In/Ta co-substituted Pca2₁ HfO₂ (In on 12.5% of cation sites, Ta on 12.5% of cation sites), stress-free, single Hf₂₄In₄Ta₄O₆₄ special quasirandom structure, lowest-barrier path found without constraints for polarization reversal in 32 formula units by r²SCAN+rVV10 (remark: the saddle is unconfirmed) → transition-state cell volume normalized per cation site 34.89 Å³, calculated bandgap energy (at the transition state) 4.5 eV